The (100) surface of orthorhombic PrCrO₃ was studied in band alignment (HSE06, as a correction to r2SCAN+rVV10) (remark: 4f levels left out), where its HSE06 carrier barrier min(ΔE_c, ΔE_v) from Si equals 0.96 eV, its VBO relative to Si (HSE06, lowest-energy facet, positive for a VBM below that of Si) equals 0.96 eV and its HSE06 conduction band offset at the most stable surface relative to Si equals 2.32 eV.